{"compound": "lone molybdenum atom on a free-standing one-layer 1H-WSe2 membrane with a top-side Se vacancy dimer", "method": "r2SCAN+rVV10", "remark": "this method missed its lab check", "adsorption energy at the most stable site, relative to the isolated atom (positive = bound) [eV]": 4.13, "energy at the most stable site relative to bulk Mo [eV]": 1.86, "energy of the most strongly bound site measured from the adatom state on the pristine sheet [eV]": -3.41}
{"compound": "lone titanium atom on a free-standing one-layer 1H-MoS2 membrane with one missing S atom in the top face", "method": "HSE06+rVV10 on r2SCAN+rVV10 geometries", "remark": "the same calculation in r2SCAN+rVV10 missed its lab check", "adsorption energy at the most stable site, relative to the isolated atom (positive = bound) [eV]": 5.13, "energy of the most strongly bound site measured from the adatom state on the pristine sheet [eV]": -2.91}
{"compound": "one Sc atom on free-standing pristine monolayer 1T-PtS2", "method": "rev-vdW-DF2 on r2SCAN+rVV10 geometries", "remark": "the same calculation in r2SCAN+rVV10 missed its lab check", "adsorption energy at the most stable site, relative to the isolated atom (positive = bound) [eV]": 5.88, "saddle-point energy for permeation relative to the free atom [eV]": -3.78}
{"compound": "one Cs atom on free-standing monolayer 1H-WS2 with two S vacancies, one in each face and as close as they can be", "method": "HSE06+rVV10 on r2SCAN+rVV10 geometries", "remark": "the same calculation in r2SCAN+rVV10 missed its lab check", "adsorption energy at the most stable site, relative to the isolated atom (positive = bound) [eV]": 2.95, "saddle-point energy for permeation relative to the free atom [eV]": 6.91, "energy of the most strongly bound site measured from the adatom state on the pristine sheet [eV]": -1.31, "energy change from an adatom on the pristine sheet to the transition state for crossing the sheet [eV]": 8.55}
{"compound": "one Ru atom on suspended single-layer 1T-TiS2 with a closest-spaced pair of V_S, one per face", "method": "HSE06+rVV10 on r2SCAN+rVV10 geometries", "remark": "the same calculation in r2SCAN+rVV10 missed its lab check; includes a lasting relaxation of the sheet; the empty opening is metastable", "adsorption energy at the most stable site, relative to the isolated atom (positive = bound) [eV]": 4.67, "saddle-point energy for permeation relative to the free atom [eV]": -3.61, "energy of the most strongly bound site measured from the adatom state on the pristine sheet [eV]": -0.17, "energy change from an adatom on the pristine sheet to the transition state for crossing the sheet [eV]": 0.89}
{"compound": "lone calcium atom on a free-standing one-layer 1H-MoSe2 membrane with one missing Se atom in the top face", "method": "rev-vdW-DF2 on r2SCAN+rVV10 geometries", "remark": "the same calculation in r2SCAN+rVV10 missed its lab check", "adsorption energy at the most stable site, relative to the isolated atom (positive = bound) [eV]": 3.36, "saddle-point energy for permeation relative to the free atom [eV]": 2.04}
{"compound": "one In atom on a free-standing 1H-WSe2 sheet with an O impurity on one Se site of the upper surface", "method": "HSE06+rVV10 on r2SCAN+rVV10 geometries", "remark": "the same calculation in r2SCAN+rVV10 missed its lab check", "adsorption energy at the most stable site, relative to the isolated atom (positive = bound) [eV]": 1.37, "saddle-point energy for permeation relative to the free atom [eV]": 4.16, "energy of the most strongly bound site measured from the adatom state on the pristine sheet [eV]": -0.49, "energy change from an adatom on the pristine sheet to the transition state for crossing the sheet [eV]": 5.03}
{"compound": "one Ir atom on free-standing monolayer 1H-MoS2 with two S vacancies, one in each face and as close as they can be, at 6% biaxial tension", "method": "RPBE on r2SCAN+rVV10 geometries", "remark": "the same calculation in r2SCAN+rVV10 missed its lab check", "adsorption energy at the most stable site, relative to the isolated atom (positive = bound) [eV]": 6.76, "saddle-point energy for permeation relative to the free atom [eV]": -6.35}
{"compound": "one chromium atom on free-standing monolayer 1H-TaS2 with one tantalum vacancy", "method": "rev-vdW-DF2", "remark": "the same calculation in r2SCAN+rVV10 missed its lab check", "adsorption energy at the most stable site, relative to the isolated atom (positive = bound) [eV]": 8.53, "energy at the most stable site relative to bulk Cr [eV]": -4.19, "energy of the most strongly bound site measured from the adatom state on the pristine sheet [eV]": -4.90}
{"compound": "copper", "space_group": "Fm-3m, no. 225", "system": "substitutional-interstitial Mg-O pair (Mg on the Cu site), 108-site supercell, pair separation 4.07 Å, 1 common host neighbor, O coordinated by 6 Cu", "method": "PBEsol on rescaled r2SCAN geometries", "remark": "not checked against measurements", "binding energy (positive for attraction) [eV]": 0.016}
{"compound": "one Ni atom on a free-standing 1H-WSe2 sheet with an O impurity on one Se site of the upper surface", "method": "HSE06+rVV10 on r2SCAN+rVV10 geometries", "remark": "the same calculation in r2SCAN+rVV10 missed its lab check; a site away from the opening is lower", "adsorption energy at the most stable site, relative to the isolated atom (positive = bound) [eV]": 1.77, "energy of the most strongly bound site measured from the adatom state on the pristine sheet [eV]": 0.01}
{"compound": "one V atom on free-standing monolayer 1H-WS2 with a vacancy of one W and all its six S neighbours", "method": "rev-vdW-DF2 on r2SCAN+rVV10 geometries", "remark": "the same calculation in r2SCAN+rVV10 missed its lab check; the empty opening is metastable", "adsorption energy at the most stable site, relative to the isolated atom (positive = bound) [eV]": 6.91, "energy of the most strongly bound site measured from the adatom state on the pristine sheet [eV]": -4.70}
{"compound": "one In adatom on free-standing graphene with a ring vacancy, i.e. six atoms of one hexagon missing", "method": "HSE06+rVV10 on r2SCAN+rVV10 geometries", "remark": "the same calculation in r2SCAN+rVV10 missed its lab check", "adsorption energy at the most stable site, relative to the isolated atom (positive = bound) [eV]": 5.35, "energy of the most strongly bound site measured from the adatom state on the pristine sheet [eV]": -4.41}
{"compound": "one Rh atom on a substrate-free 1T-PtSe2 single layer with an isolated Se vacancy in the upper atomic plane of Se", "method": "rev-vdW-DF2 on r2SCAN+rVV10 geometries", "remark": "the same calculation in r2SCAN+rVV10 missed its lab check; a lower state that displaces an atom of the sheet isn't counted", "adsorption energy at the most stable site, relative to the isolated atom (positive = bound) [eV]": 4.97, "energy of the most strongly bound site measured from the adatom state on the pristine sheet [eV]": -1.64}
{"compound": "lone iridium atom on a free-standing one-layer 1H-WSe2 membrane with a top-side Se vacancy dimer", "method": "HSE06+rVV10 on r2SCAN+rVV10 geometries", "remark": "the same calculation in r2SCAN+rVV10 missed its lab check", "adsorption energy at the most stable site, relative to the isolated atom (positive = bound) [eV]": 6.12, "saddle-point energy for permeation relative to the free atom [eV]": -2.29, "energy of the most strongly bound site measured from the adatom state on the pristine sheet [eV]": -3.61, "energy change from an adatom on the pristine sheet to the transition state for crossing the sheet [eV]": 0.22}
{"compound": "lone aluminum atom on a free-standing one-layer 1H-WS2 membrane with a small pore of two neighbouring missing S columns", "method": "RPBE on r2SCAN+rVV10 geometries", "remark": "the same calculation in r2SCAN+rVV10 missed its lab check", "adsorption energy at the most stable site, relative to the isolated atom (positive = bound) [eV]": 2.08, "saddle-point energy for permeation relative to the free atom [eV]": -0.76, "energy of the most strongly bound site measured from the adatom state on the pristine sheet [eV]": -1.57, "energy change from an adatom on the pristine sheet to the transition state for crossing the sheet [eV]": -0.26}
{"compound": "molybdenum", "space_group": "Im-3m, no. 229", "system": "interstitial O paired with F sitting off-centre in the Mo vacancy, supercell of 108 sites, d(F–O) = 2.58 Å, no host neighbors in common, CN(F–Mo) = 4, CN(O–Mo) = 5", "method": "RPBE on rescaled r2SCAN geometries", "remark": "not checked against measurements; may include binding to the vacancy beside F; the interaction reaches far, so further shells and periodic images may matter", "binding energy (positive for attraction) [eV]": 1.294}
{"compound": "Cs adatom on a free-standing h-BN monolayer with a 21.8° 5-7 grain boundary with B-B bonds", "method": "RPBE on r2SCAN+rVV10 geometries", "remark": "the same calculation in r2SCAN+rVV10 missed its lab check", "adsorption energy at the most stable site, relative to the isolated atom (positive = bound) [eV]": 0.19, "saddle-point energy for permeation relative to the free atom [eV]": 8.99, "energy of the most strongly bound site measured from the adatom state on the pristine sheet [eV]": -0.28, "energy change from an adatom on the pristine sheet to the transition state for crossing the sheet [eV]": 8.89}
{"compound": "lone cobalt atom on a free-standing one-layer 1H-WS2 membrane with a small pore of two neighbouring missing S columns", "method": "rev-vdW-DF2 on r2SCAN+rVV10 geometries", "remark": "the same calculation in r2SCAN+rVV10 missed its lab check", "adsorption energy at the most stable site, relative to the isolated atom (positive = bound) [eV]": 3.78, "saddle-point energy for permeation relative to the free atom [eV]": -2.41, "energy of the most strongly bound site measured from the adatom state on the pristine sheet [eV]": -1.27, "energy change from an adatom on the pristine sheet to the transition state for crossing the sheet [eV]": 0.09}
{"compound": "single Sb atom on freestanding graphene with a divacancy reconstructed into three pentagons and three heptagons", "method": "HSE06+rVV10 on r2SCAN+rVV10 geometries", "remark": "the same calculation in r2SCAN+rVV10 missed its lab check", "adsorption energy at the most stable site, relative to the isolated atom (positive = bound) [eV]": 0.99, "saddle-point energy for permeation relative to the free atom [eV]": 5.04, "energy of the most strongly bound site measured from the adatom state on the pristine sheet [eV]": -0.80, "energy change from an adatom on the pristine sheet to the transition state for crossing the sheet [eV]": 5.24}
{"compound": "one Ga atom on free-standing graphene with a trivacancy", "method": "HSE06+rVV10 on r2SCAN+rVV10 geometries", "remark": "the same calculation in r2SCAN+rVV10 missed its lab check", "adsorption energy at the most stable site, relative to the isolated atom (positive = bound) [eV]": 5.39, "energy of the most strongly bound site measured from the adatom state on the pristine sheet [eV]": -4.39}
{"compound": "one Mg atom on free-standing monolayer 1H-MoSe2 with one Se vacancy in the upper face", "method": "RPBE on r2SCAN+rVV10 geometries", "remark": "the same calculation in r2SCAN+rVV10 missed its lab check", "adsorption energy at the most stable site, relative to the isolated atom (positive = bound) [eV]": 1.14, "saddle-point energy for permeation relative to the free atom [eV]": 3.05, "energy of the most strongly bound site measured from the adatom state on the pristine sheet [eV]": -1.13, "energy change from an adatom on the pristine sheet to the transition state for crossing the sheet [eV]": 3.06}
{"compound": "single Nb atom on suspended graphene with a hexavacancy (one C6 ring missing) whose 6 rim atoms are each saturated with one H", "method": "HSE06+rVV10 on r2SCAN+rVV10 geometries", "remark": "the same calculation in r2SCAN+rVV10 missed its lab check; a lower state that displaces an atom of the sheet isn't counted", "adsorption energy at the most stable site, relative to the isolated atom (positive = bound) [eV]": 2.08, "energy of the most strongly bound site measured from the adatom state on the pristine sheet [eV]": -0.88}
{"compound": "aluminum", "space_group": "Fm-3m, no. 225", "system": "substitutional-interstitial Mn-H pair (Mn on the Al site), 108 atoms in the defect-free supercell", "method": "RPBE on rescaled r2SCAN geometries", "remark": "not checked against measurements; takes r2SCAN's k-mesh correction, which is too large for this functional; the functionals find different magnetic states; may not be converged with the k-mesh", "binding energy E_b in the most energetically favorable arrangement identified (positive values indicate attraction) [eV]": 0.098}